Calculated properties

r2SCAN+rVV10 predicts that MoTcTe<sub>2</sub> [Pm] has a volume of 26.5 Å³ per atom.